crystal & system & method & remark & result \\
\hline
pristine InP (110) facet & N atom (in C2H6N; bonded to 2 C, and to In of the surface) of the adsorbed product of the step Ti(NMe2)4 → Ti(NMe2)3* + NMe2*, coverage 0.68 per nm² & HSE06 ΔSCF on r²SCAN+rVV10 geometries & not checked against measurements; the product may have lower forms & N 1s core-level shift (CLS) referenced to N bonded to 2 C and Ti in a free Ti(NMe2)4 molecule -1.12 eV \\
pristine GaAs (110) facet & N atom (bonded to 2 C and Hf; one of 2 alike) of intact adsorbed Hf(NMe2)4, coverage 0.74 per nm² & HSE06 ΔSCF on r²SCAN+rVV10 geometries & not checked against measurements & N 1s binding energy shift relative to N bonded to 2 C and one Hf in gas-phase TDMAH 0.14 eV \\
Si3N4 on the polar faces of Al0.25Ga0.75N & N atom (bonded to 2 Si at 1.68 to 1.71 Å and 1 Ga at 1.91 Å; 2.7 Å from the defect's centre; 1.1 Å into the amorphous Si3N4 from the interface at the metal face (0001) of Al0.25Ga0.75N) at an N dangling bond (backed by two Si and one Al) (charge -1; 1.1 Å into the amorphous Si3N4 from the interface at the metal face (0001) of Al0.25Ga0.75N) in a stack & PBEsol ΔSCF on HSE06 geometries & atoms' shifts narrowly missed their lab check; one small model of the interface; includes this model's interface dipole & ΔE$_B$(N 1s) with respect to the mean E$_B$ inside the Al$_{0.25}$Ga$_{0.75}$N without the defect -1.10 eV; N 1s initial-state shift with respect to the average binding energy in the interior of the Al$_{0.25}$Ga$_{0.75}$N without the defect -1.57 eV; core-hole relaxation part of the N 1s chemical shift with respect to the mean line inside the defect-free Al$_{0.25}$Ga$_{0.75}$N 0.47 eV \\
α-cristobalite SiO2(101) with 4.9 single silanols per nm² & N atom (in a molecule with no bond to the surface; bonded to 2 H and C; accepting an H bond from O, donating an H bond to O) of intact adsorbed ethylenediamine, coverage 0.61 per nm² & r²SCAN ΔSCF on r²SCAN+rVV10 geometries & not checked against measurements & core-level N 1s binding-energy shift (relative to N bonded to 2 H and C in gaseous ethylenediamine, a mean over 2 such atoms) 0.37 eV; initial-state part of the N 1s shift (relative to N bonded to 2 H and C in gaseous ethylenediamine, a mean over 2 such atoms) 1.35 eV; final-state (screening) part of the N 1s shift (relative to N bonded to 2 H and C in gaseous ethylenediamine, a mean over 2 such atoms) -0.98 eV \\
bare monoclinic HfO2(-111) & N atom (bonded to 2 C and Zr; one of 2 alike) of intact adsorbed Zr(NMe2)4, coverage 0.76 per nm² & HSE06 ΔSCF on r²SCAN+rVV10 geometries & not checked against measurements & ΔE$_b$(N 1s) vs. gas-phase Zr[N(CH3)2]4 (N bonded to 2 C and Zr) -0.45 eV \\
c-boron nitride & magnesium-silicon pair (Mg$_\text{B}$–Si$_\text{B}$), charge 0, atom: N with 2 B at 1.51 Å, 1 Si at 1.64 Å and 1 Mg at 1.85 Å, 1.6 Å from the defect & r²SCAN ΔSCF & such values missed their lab check & ΔBE(N 1s) vs. defect-free bulk -0.82 eV; initial-state component of the nitrogen 1s XPS chemical shift, referenced to the defect-free host -1.06 eV; final-state relaxation contribution to the N 1s BE shift from the perfect-lattice value 0.24 eV \\
clean (111) surface of iridium & N atom (in C4H12N2Ti; bonded to 2 C and Ti, and to Ir of the surface) of the adsorbed product of the step Ti(NMe2)3* → Ti(NMe2)2* + NMe2* (earlier: Ti(NMe2)4 dissociates at its bond to NMe2), coverage 0.98 per nm² & RPBE ΔSCF on r²SCAN+rVV10 geometries & not checked against measurements; the product may have lower forms & N 1s binding energy shift with respect to N bound to 2 C and one Ti in gas-phase TDMAT (work function of the adsorbate-free surface added) 1.11 eV \\
AlN(0001), with three F for every four top Al atoms & N atom (bonded to 2 C, and to Al of the surface) of intact adsorbed pyridine, coverage 1.00 per nm² & r²SCAN ΔSCF on r²SCAN+rVV10 geometries & not checked against measurements; the slab has an unscreened polarization field; a bond of the surface opens & N 1s binding energy shift referenced to N bonded to 2 C in gaseous C5H5N 1.29 eV; initial-state part of the N 1s shift (relative to N bonded to 2 C in gaseous pyridine) 2.70 eV; final-state (screening) part of the N 1s shift (relative to N bonded to 2 C in gaseous pyridine) -1.41 eV \\
Al$_2$SiO$_5$/GaN(0001) interface & N atom (bonded to 4 Ga at 1.92 to 2.00 Å; 2.0 Å from the defect's centre; 1.5 Å into the GaN from the interface at the Ga face (0001) of GaN) at a Ga dangling bond (backed by three N) (charge 0; spin moment 1 μB; 0.8 Å into the GaN from the interface at the Ga face (0001) of GaN) in a stack & HSE06 ΔSCF & atoms' shifts narrowly missed their lab check; one small model of the interface; the mean of any spin-split line & ΔE$_B$(N 1s) with respect to the mean E$_B$ inside the GaN without the defect -0.01 eV \\
wurtzite gallium nitride & aluminum-germanium pair (Al$_\text{Ga}$–Ge$_\text{Ga}$), charge +1, atom: N with 1 Ge at 1.89 Å, 1 Al at 1.94 Å and 2 Ga at 2.00 Å, 1.9 Å from the defect & HSE06 ΔSCF on r²SCAN geometries & such values missed their lab check & ΔBE(N 1s) vs. defect-free bulk 0.91 eV \\
bare β-Si$_3$N$_4$ (10-10) surface & N atom (in C6H17HfN3; bonded to 2 C and Hf, and to Si of the surface) of reacted Hf(NMe2)4 (split into C6H17HfN3 (on N and Si), H (on N) and C2H6N (on Si)), coverage 0.76 per nm² & PBEsol ΔSCF on r²SCAN+rVV10 geometries & not checked against measurements; other products may be lower & N 1s binding energy shift relative to N bonded to 2 C and one Hf in gas-phase TDMAH 2.73 eV \\
hydroxyl-terminated alpha-Al$_2$O$_3$(1-102) with 4.1 terminal and 4.1 bridging OH groups per square nanometer & N atom (bonded to 2 H and C, and to Al of the surface; donating 2 H bonds to O) of intact adsorbed aniline, coverage 0.82 per nm² & r²SCAN ΔSCF on r²SCAN+rVV10 geometries & not checked against measurements & N 1s binding energy shift relative to N bonded to 2 H and C in gas-phase aniline -0.74 eV; initial-state part of the N 1s shift (relative to N bonded to 2 H and C in gaseous aniline) 0.49 eV; final-state (screening) part of the N 1s shift (relative to N bonded to 2 H and C in gaseous aniline) -1.23 eV \\
SiO$_2$-on-Si$_3$N$_4$ structure & N atom (bonded to 3 Si at 1.70 to 1.76 Å; 2.9 Å from the defect's centre; 6.2 Å into the amorphous Si3N4 from the other interface) at an N vacancy (charge 0; spin moment 1 μB; 6.2 Å into the amorphous Si3N4 from the interface) in a stack & PBEsol ΔSCF on HSE06 geometries & atoms' shifts narrowly missed their lab check; one small model of the interface; the mean of any spin-split line & nitrogen 1s binding energy minus its average over the interior of the amorphous Si$_3$N$_4$ lacking the defect -0.10 eV \\
bare W(110) & N atom (in C12H30MoN4; bonded to 2 C and Mo) of reacted Mo(NtBu)2(NMe2)2 (split into C10H24MoN3 (on W) and C2H6N (on W)), coverage 0.67 per nm² & RPBE ΔSCF on r²SCAN+rVV10 geometries & not checked against measurements; other products may be lower & core-level N 1s binding-energy shift (relative to N bonded to 2 C and Mo in gaseous Mo(NtBu)2(NMe2)2, after adding the adsorbate-free surface's work function) -0.51 eV \\
Si(001)–Si$_3$N$_4$ interface & N atom (bonded to 3 Si at 1.66 to 1.83 Å; 3.4 Å from the defect's centre; 2.5 Å into the amorphous Si3N4 from the interface) at an N vacancy (charge +1; 3.2 Å into the amorphous Si3N4 from the interface) in a stack & r²SCAN ΔSCF on HSE06 geometries & atoms' shifts narrowly missed their lab check; one small model of the interface & N 1s CLS vs. the same atom with the defect absent 0.98 eV \\
H/Si(100)-(2×1) (1 ML, one H per dimer atom) & N atom (in a molecule with no bond to the surface; bonded to 2 C and Ta; N-C 1.44 to 1.45 Å, N-Ta 2.04 Å; one of 4 alike) of intact adsorbed Ta(NMe2)5, coverage 0.85 per nm² & PBEsol ΔSCF on r²SCAN+rVV10 geometries & not checked against measurements & N 1s binding energy shift with respect to N bonded to 2 C and Ta in gaseous pentakis(dimethylamido)tantalum, average of 4 such atoms -0.86 eV \\
nitrided 4H-SiC(11-20)/SiO$_2$ stack & N atom (bonded to 1 H at 1.03 Å and 3 Si at 1.84 to 1.87 Å; bonded to the added H; 1.1 Å into the 4H-SiC from the interface) at interstitial H (charge +1; 1.9 Å into the 4H-SiC from the interface) in a stack & HSE06 ΔSCF & atoms' shifts narrowly missed their lab check; one small model of the interface & N 1s CLS vs. the same atom with the defect absent 2.41 eV \\
Mo(110) with half a monolayer of O adsorbed at three-fold hollows in a (2×1) pattern & N atom (in C9H17HfN2; bonded to 2 C and Hf) of reacted HfCp(NMe2)3 (split into C9H17HfN2 (on Mo and O) and C2H6N (on Mo)), coverage 0.89 per nm² & PBEsol ΔSCF on r²SCAN+rVV10 geometries & not checked against measurements; other products may be lower; the hole is probably overscreened in this small cell & core-level N 1s binding-energy shift (relative to N bonded to 2 C and Hf in gaseous HfCp(NMe2)3, a mean over 3 such atoms, after adding the adsorbate-free surface's work function) 0.17 eV \\
B1 magnesium oxide & gallium-nitrogen pair (Ga$_\text{Mg}$–N$_\text{O}$), charge 0, atom: N with 1 Ga at 1.92 Å and 5 Mg at 2.09 to 2.13 Å, part of the defect & PBEsol ΔSCF on r²SCAN geometries & such values missed their lab check & N 1s XPS chemical shift vs. N on the O site (q = -1) 1.33 eV \\
fluorinated ZnO(10-10) surface of wurtzite, 11.9 F per nm² & N atom (bonded to 2 C and Si, and to Zn of the surface) of intact adsorbed SiMe2(NMe2)2, coverage 0.75 per nm² & PBEsol ΔSCF on r²SCAN+rVV10 geometries & not checked against measurements; the surface is metastable, as it has a lower form; a bond of the surface opens & N 1s binding energy shift relative to N bonded to 2 C and one Si in gas-phase SiMe2(NMe2)2 1.84 eV \\
H/Ge(100)-(2×1) (1 ML, one H per dimer atom) & N atom (in C8H24N4Ta; bonded to 2 C and Ta; N-C 1.45 Å, N-Ta 1.97 Å; one of 3 alike) of the adsorbed product of the step Ge-H* + Ta(NMe2)5 → Ge-Ta(NMe2)4* + HNMe2, coverage 0.78 per nm² & HSE06 ΔSCF on r²SCAN+rVV10 geometries & not checked against measurements; the product may have lower forms & N 1s binding energy shift with respect to N bonded to 2 C and Ta in gaseous pentakis(dimethylamido)tantalum, average of 5 such atoms 0.38 eV \\
Si$_3$N$_4$/GaN stack with interfaces on the polar GaN faces & N atom (bonded to 1 H at 1.02 Å and 3 Ga at 1.92 to 1.95 Å; 3.2 Å from the defect's centre; 1.0 Å into the GaN from the interface at the N face (000-1) of GaN) at a Si dangling bond (backed by three N) with added OH (charge 0; 1.4 Å into the amorphous Si3N4 from the interface at the N face (000-1) of GaN) in a stack & PBEsol ΔSCF on HSE06 geometries & atoms' shifts narrowly missed their lab check; one small model of the interface & ΔE$_B$(N 1s) with respect to the mean E$_B$ inside the GaN without the defect 0.68 eV; N 1s initial-state shift with respect to the average binding energy in the interior of the GaN without the defect 0.09 eV; core-hole relaxation part of the N 1s chemical shift with respect to the mean line inside the defect-free GaN 0.59 eV \\
epitaxial Al$_{0.25}$Ga$_{0.75}$N on GaN(0001) with no misfit strain relaxation & N atom (bonded to 1 Al at 1.90 Å and 3 Ga at 1.94 to 1.98 Å; 3.2 Å from the defect's centre; 1.0 Å into the Al0.25Ga0.75N from the interface at the Ga face (0001) of GaN) at an N vacancy (charge +1; 1.0 Å into the Al0.25Ga0.75N from the interface at the Ga face (0001) of GaN) in a stack & r²SCAN ΔSCF on HSE06 geometries & atoms' shifts narrowly missed their lab check; one small model of the interface; the alloy is an ordered stand-in; includes this model's interface dipole & ΔE$_B$(N 1s) with respect to the mean E$_B$ inside the GaN without the defect 0.40 eV \\
clean (111) surface of copper & N atom (bonded to O and Co, and to 2 Cu of the surface) of intact adsorbed Co(CO)3(NO), coverage 1.14 per nm² & PBEsol ΔSCF on r²SCAN+rVV10 geometries & not checked against measurements & N 1s BE shift (adsorbate-free surface WF added, ref. N bound to O and Co in Co(CO)$_3$(NO) gas) -4.91 eV \\
bare anatase TiO2(101) & N atom (bonded to 2 C and Si, and to Ti of the surface; one of 2 alike) of intact adsorbed SiMe2(NMe2)2, coverage 0.86 per nm² & PBEsol ΔSCF on r²SCAN+rVV10 geometries & not checked against measurements & N 1s binding energy shift relative to N bonded to 2 C and one Si in gas-phase SiMe2(NMe2)2 0.90 eV \\
La$_2$O$_3$(0001) (hexagonal phase, clean surface) & N atom (bonded to 2 C and Hf, and to La of the surface; one of 3 alike) of intact adsorbed Hf(NMe2)4, coverage 0.83 per nm² & r²SCAN ΔSCF on r²SCAN+rVV10 geometries & not checked against measurements; a little less sure, as it converged slowly & N 1s binding energy shift relative to N bonded to 2 C and one Hf in gas-phase TDMAH -0.55 eV; screening contribution ΔE$_{scr}$ to the N 1s XPS shift from N with 2 C and one Hf as nearest neighbours in Hf(NMe2)4 vapour -1.01 eV \\
SiO$_2$/GaN stack with interfaces on the polar GaN faces & N atom (bonded to 4 Ga at 1.93 to 1.97 Å; 3.9 Å from the defect's centre; 1.4 Å into the GaN from the interface at the Ga face (0001) of GaN) at an O vacancy with added 2 F (charge 0; 0.9 Å into the amorphous SiO2 from the interface at the Ga face (0001) of GaN) in a stack & PBEsol ΔSCF on HSE06 geometries & atoms' shifts narrowly missed their lab check; one small model of the interface & ΔE$_B$(N 1s) with respect to the mean E$_B$ inside the GaN without the defect -0.13 eV; N 1s initial-state shift with respect to the average binding energy in the interior of the GaN without the defect -0.23 eV; core-hole relaxation part of the N 1s chemical shift with respect to the mean line inside the defect-free GaN 0.10 eV \\
bare Pd(111) & N atom (in C2H6N; bonded to 2 C, and to 2 Pd of the surface) of the adsorbed product of the step Ti(NMe2)4 → Ti(NMe2)3* + NMe2*, coverage 0.95 per nm² & RPBE ΔSCF on r²SCAN+rVV10 geometries & not checked against measurements; the product may have lower forms & N 1s binding energy shift with respect to N bound to 2 C and one Ti in gas-phase TDMAT (work function of the adsorbate-free surface added) 0.22 eV \\
bare amorphous InGaZnO4 & N atom (bonded to 2 C and Hf, and to Ga of the surface) of intact adsorbed HfCp(NMe2)3, coverage 0.86 per nm² & PBEsol ΔSCF on r²SCAN+rVV10 geometries & not checked against measurements; one small patch, and a learned potential made the glass & nitrogen 1s core-electron binding-energy shift relative to N bonded to 2 C and Hf in gaseous HfCp(NMe2)3, averaged over 3 such atoms 1.14 eV \\
clean (111) surface of aluminum & N atom (bonded to 2 C and Ti, and to Al of the surface; one of 2 alike) of intact adsorbed Ti(NMe2)4, coverage 0.91 per nm² & r²SCAN ΔSCF on r²SCAN+rVV10 geometries & not checked against measurements; partly dissociated, with a bond stretched by over 18% & N 1s binding energy shift with respect to N bound to 2 C and one Ti in gas-phase TDMAT (work function of the adsorbate-free surface added) -0.16 eV; initial-state part of the N 1s shift (relative to N bonded to 2 C and Ti in gaseous Ti(NMe2)4, after adding the adsorbate-free surface's work function) 1.71 eV; final-state (screening) part of the N 1s shift (relative to N bonded to 2 C and Ti in gaseous Ti(NMe2)4, after adding the adsorbate-free surface's work function) -1.87 eV \\
hydroxylated monoclinic ZrO2(-111), with 4.5 bridging OH per nm² & N atom (bonded to 2 C and Zr) of intact adsorbed ZrCp(NMe2)3, coverage 0.75 per nm² & r²SCAN ΔSCF on r²SCAN+rVV10 geometries & not checked against measurements; partly dissociated, with a bond stretched by over 18%; a bond of the surface opens & N 1s chemical shift relative to N bonded to 2 C and Zr in gaseous cyclopentadienyltris(dimethylamido)zirconium, averaged over 3 such atoms -0.89 eV; initial-state part of the N 1s shift (relative to N bonded to 2 C and Zr in gaseous ZrCp(NMe2)3, a mean over 3 such atoms) 0.01 eV; final-state (screening) part of the N 1s shift (relative to N bonded to 2 C and Zr in gaseous ZrCp(NMe2)3, a mean over 3 such atoms) -0.90 eV \\
bare TiN(100) & surface N atom (bonded to 5 Ti, and to Co of the adsorbate; 0.1 Å below the adsorbate-free surface's top heavy atom) beside intact adsorbed CoCp(CO)2, coverage 0.86 per nm² & PBEsol ΔSCF on r²SCAN+rVV10 geometries & its lab check passed, but had no case like this; partly dissociated, with a bond stretched by over 18% & ΔE$_B$(N 1s) relative to the substrate line 0.08 eV \\